Calculated properties

* Ca3SnF2 (space group Cmcm): AM05 (remark: doubtful) mean electron effective mass 0.54 electron masses
* BiO$_{2}$ (space group C2/c, no. 15), +3% (100) biaxial strain, out-of-plane dimension fixed: PBEsol mean electron effective mass 0.84 electron masses
* K2HgSiTe4 (space group I-42m): MVS mean electron effective mass 0.38 electron masses
* KGaGeO$_{4}$ (space group I$\bar{4}$, no. 82): PBEsol mean electron effective mass 0.52 electron masses
* Cs3K2AgSb2 (space group R-3m), -3.6% biaxial strain in the (10-10) plane: HSE06 mean electron effective mass 0.20 electron masses
* C$_{9}$H$_{5}$N (space group P$\bar{1}$, no. 2), biaxial ε$_{∥}$ = -0.75%, (001) plane: HLE16 (remark: doubtful) mean electron effective mass 3.87 electron masses
* UBi2O6 (space group P-3m1): PBEsol+SOC (remark: doubtful) mean electron effective mass 6.17 electron masses
* α-B (space group R-3m), -0.8% uniaxial strain along [11-20]: HSE06 (remark: doubtful: two programs disagree under PBEsol) mean electron effective mass 1.18 electron masses [lab value: unstrained B (β-rhombohedral, R-3m): electron mass 4.5 m_e]
* Sr$_{2}$ScTaO$_{6}$ (space group P4/mmm, no. 123): mBJ (remark: doubtful) mean electron effective mass 0.56 electron masses
* AgAlS$_{2}$ (space group R3m, no. 160): TASK mean electron effective mass 0.26 electron masses
* Mg3SSe2 (space group P3m1): HSE06 mean electron effective mass 0.23 electron masses
* YInF$_{6}$ (space group R$\bar{3}$, no. 148): LDA (remark: doubtful: it relaxed to a cell whose proportions differ from the given one's by over 8%) mean electron effective mass 0.61 electron masses
* CsRbPb$_{2}$Br$_{6}$ (space group P4/mmm, no. 123): PBEsol mean electron effective mass 0.19 electron masses
* ScGe$_{2}$BiTe$_{5}$ (space group P3m1, no. 156), biaxial ε$_{∥}$ = -2%, (0001) plane: GLLB-SC mean electron effective mass 0.82 electron masses
* SiC2N4 (space group Pn-3m), +1% biaxial strain in the (001) plane: HSE06 mean electron effective mass 1.18 electron masses
* K$_{2}$HgSnSe$_{4}$ (space group I$\bar{4}$2m, no. 121): r2SCAN (remark: doubtful) mean electron effective mass 0.27 electron masses
* PbSnS$_{2}$ (space group Amm2, no. 38), constrained to the PbSnSe$_{2}$ lattice: optB86b-vdW mean electron effective mass 0.18 electron masses
* ordered Hf$_{0.25}$Zr$_{0.75}$Se$_{3}$ (space group Cm, no. 8), under uniaxial strain of +3% in the [010] direction: rVV10 mean electron effective mass 0.31 electron masses
* Al$_{2}$S$_{3}$ (space group Cm, no. 8): GLLB-SC mean electron effective mass 0.51 electron masses
* P$_{2}$Te$_{2}$S (space group R$\bar{3}$m, no. 166): r2SCAN+D3(BJ) mean electron effective mass 0.10 electron masses
* ZrPtS$_{4}$ (space group P$\bar{1}$, no. 2): TASK mean electron effective mass 1.26 electron masses
* Ca$_{2}$SiS$_{4}$ (space group P2$_{1}$/m, no. 11): optB88-vdW mean electron effective mass 0.60 electron masses
* spinel ZnGa$_{2}$O$_{4}$ (space group Fd$\bar{3}$m, no. 227): HSE06 mean electron effective mass 0.27 electron masses
* Li$_{2}$CdSiSe$_{3}$Te (space group Cm, no. 8): PBEsol+U mean electron effective mass 0.18 electron masses
* C$_{6}$H$_{8}$Al$_{2}$O$_{4}$ (space group P$\bar{1}$, no. 2): HSE06+D3(BJ) mean electron effective mass 0.79 electron masses
* BaCaNH (space group P6$_{3}$mc, no. 186): vdW-DF-cx (remark: doubtful) mean electron effective mass 3.02 electron masses
* Cd$_{5}$MgS$_{3}$Se$_{3}$ (space group P3m1, no. 156): PBEsol+D3(BJ) mean electron effective mass 0.10 electron masses
* Rb$_{2}$CsRhF$_{6}$ (space group Fm$\bar{3}$m, no. 225): HSE06 (remark: doubtful) mean electron effective mass 1.57 electron masses
* Ba2Sr2Se3Te (space group I4/mmm), at 8 GPa: HSE06 mean electron effective mass 0.34 electron masses
* C$_{6}$H$_{7}$FO$_{3}$ (space group P1, no. 1): rVV10 mean electron effective mass 2.45 electron masses
* C26H26S2 (space group P-1), at 4 GPa: optB88-vdW mean electron effective mass 2.16 electron masses
* Ca$_{2}$Al$_{2}$O$_{5}$ (space group Immm, no. 71): LDA mean electron effective mass 0.50 electron masses